Computed values

compound; symmetry; case; functional; remark; result
wurtzite ZnO; P63mc; Mn on Zn's site, neutral, 5 unpaired electrons, 1e20 defects/cm³, averaged over directions; PBEsol (partly with r2SCAN force constants) + T-matrix and Boltzmann transport; "the same calculation in r2SCAN missed its lab check; leaves out scattering by the defect's spin or reorientation"; "loss of lattice thermal conductivity (LTC) at room temperature 9.4 %; defect contribution to the thermal resistivity at room temperature 2.2 m K/kW"
gas-phase reaction MoO(CH3O)3Cl + CH3OH → MoO(CH3O)4 + HCl; -; -; transition-state theory with Eckart tunneling on PW6B95-D3(BJ)//ωB97X-D3(BJ); the same calculation in ωB97M-V missed its lab check on rates; "log10 k at 100 °C (high-pressure limit, k in cm³ molecule⁻¹ s⁻¹) -16.2; log10 k at 200 °C (high-pressure limit, k in cm³ molecule⁻¹ s⁻¹) -16.0; log10 k at 300 °C (high-pressure limit, k in cm³ molecule⁻¹ s⁻¹) -15.8; log10 k at 400 °C (high-pressure limit, k in cm³ molecule⁻¹ s⁻¹) -15.6"
α-cristobalite SiO2(101) slab bearing 4.9 single silanols (≡Si-OH) per square nanometer of surface; -; "band of the Hf-O stretch of O bonded to Hf and Si (mixed with the Si-O stretch of O bonded to Hf and Si; one mode per cell) at the reacting site after the step Hf-O-H* + SiH3(NiPr2) → Hf-O-SiH3* + HNiPr2 (earlier: HfCl4 binds at O-H and loses Cl as HCl, then H2O replaces the grafted group's Cl with OH, releasing HCl (three times)), computational cell 1.6 nm² in area"; rev-vdW-DF2; "not checked against measurements; the product may have lower forms; less sure, as it couples to atoms that were held"; IIR per cell (E ⊥ surface) 44 km/mol
reaction HfCp2Cl2* + H* → HfCpCl2* + CpH* on Hf/N-terminated HfN(100); -; -; optB88-vdW//rev-vdW-DF2; this method puts whole depositions too far uphill; reaction energy relative to isolated adsorbed species, without coadsorbate interactions -0.91 eV